| Crystal | Space group | System | Theory | Remark | Result | experiment |
|---|---|---|---|---|---|---|
| cubic NaGdRuH6 | F-43m, #216 | - | DFT-PBEsol | - | crystal density 5.600 g/cm3; mean distance to the closest neighbouring atom 1.873 Å; unit-cell edge length a 6.985 Å; ⟨d_NN⟩ (Gd site, 12-fold coordination) 2.470 Å | - |
| MnAu6Li | C2/m | - | MACE-MPA-0 (machine-learned potential) | without LO-TO splitting | ω_max(Γ) 273 cm^-1 | - |
| tetragonal NbRu2Al | P4/mmm, #123 | under biaxial strain of -1.5% in the (100) plane, other dimensions fixed | DFT (r2SCAN) | - | calculated band-gap energy 0.00 eV | - |
| B2Al4N3As3 | P3m1 | - | PET-OMat-S (machine-learned potential) | - | formation energy from the elements -0.29 eV/atom | - |
| SnTiBr6 | Fm-3m | - | DFT (r2SCAN) | - | V/N 40.0 Å^3/atom | - |
| ZnTe | P6422 | -1.2% biaxial strain in the (11-20) plane | M05 | - | calculated direct band gap 1.928 eV | unstrained ZnTe (F-43m): band gap = 2.26 eV (bulk) |
| SrGe2P2 | R-3m | - | r2SCAN+rVV10 | - | V/N 21.8 Å^3/atom | - |
| monoclinic CaO6Cl2 | C2/c, #15 | - | DFT (r2SCAN) | - | crystal density 2.707 g/cm3; mean distance to the closest neighbouring atom 1.605 Å; unit-cell edge length a 11.13 Å; b 7.533 Å; unit-cell edge length c 7.690 Å; cell angle beta (conventional cell) 128.0 degrees | CaO6Cl2 (monoclinic): density = 2.711 g/cm³ |
| orthorhombic Nb2WReS8 | Pmm2, #25 | with the lattice vectors of Nb2WReSe8 | hybrid DFT (HSE06) | - | electronic density of states near the Fermi level (within about 0.4 eV) 0.224 states/eV per atom; DOS spin polarization near E_F -44.37 %; largest local spin magnetic moment μ_spin 0.548 μB | - |
| Cr2CoB2 | Immm | - | PET-OMat-S (machine-learned potential) | - | formation energy from the elements -0.41 eV/atom | - |
| rhombohedral Al3B4N6As | R3m, #160 | - | PET-MAD-S 1.6 (machine-learned potential) | - | V/N 8.9 Å^3/atom | - |
| tetragonal MgIrLi2 | I4/mmm, #139 | - | DFT (LDA) | - | formation energy from the elements -0.09 eV/atom | - |